Q: What does r²SCAN+rVV10 give for the reaction Ru(dmbd)(CO)3 → C9H9O3Ru* + H* (by C-H scission; Ru(dmbd)(CO)3 = tricarbonyl(2,3-dimethylbutadiene)ruthenium) at a full inhibitor layer of 3-hexyne (bound by hexyne → C6H9* + ½ H2; 3.2 per nm²) on bare (0001) face of ruthenium (lateral cell area: 1.57 nm²) (remark: the inhibitors move aside, over an unknown barrier)?
A: The reacting C-H distance at the transition state is 1.93 Å, the reacting H-Ru distance at the transition state is 1.87 Å and the reacting C-Ru distance at the transition state is 3.66 Å.

Q: What does r²SCAN+rVV10 give for the reaction SiH3(NiPr2) → C6H16NSi* + H* (by C-H scission; SiH3(NiPr2) = (diisopropylamino)silane) at a full inhibitor layer of aniline (bound by aniline → C6H6N* + ½ H2; 5.4 per nm²), less one molecule per cell, on bare (111) face of copper (lateral cell area: 1.48 nm²)?
A: The reacting C-H distance at the transition state is 1.81 Å, the reacting H-Cu distance at the transition state is 1.98 Å and the reacting C-Cu distance at the transition state is 2.19 Å.

Q: What does r²SCAN+rVV10 give for the reaction Hf(NMe2)4 → C8H23HfN4* + H* (by C-H scission; Hf(NMe2)4 = tetrakis(dimethylamido)hafnium) at a full inhibitor layer of 1,3-diisopropylimidazol-2-ylidene (bound by IiPr → C9H15N2* + ½ H2; 1.3 per nm²) on bare (110) face of tungsten (lateral cell area: 1.48 nm²)?
A: The reacting C-H distance at the transition state is 1.50 Å, the reacting H-W distance at the transition state is 1.84 Å and the reacting C-W distance at the transition state is 2.59 Å.

Q: What does r²SCAN+rVV10 give for the reaction Mo(PhEt)2 → C16H19Mo* + H* (by C-H scission; Mo(PhEt)2 = bis(ethylbenzene)molybdenum) at a full inhibitor layer of butanal (bound by butanal → C4H7O* + ½ H2; 5.9 per nm²), less one molecule per cell, on bare (110) face of molybdenum (lateral cell area: 1.54 nm²)?
A: The reacting C-H distance at the transition state is 1.71 Å, the reacting H-Mo distance at the transition state is 2.07 Å and the reacting C-Mo distance at the transition state is 2.42 Å.